DFT results

| crystal | case | method | remark | adsorption energy before reaction (negative if bound) [eV] | reaction energy (from the separated reactants to the product) [eV] |
|---|---|---|---|---|---|
| otherwise H-covered Ge(001)-2×1 | reaction Al(CH3)3(g) → Al(CH3)2* + CH3* (dissociative adsorption) at the two atoms of one dimer (bare Ge and bare Ge), 2.56 nm² cell | HSE06-D3(BJ)//r2SCAN+rVV10 | not checked against measurements | -0.93 | -2.05 |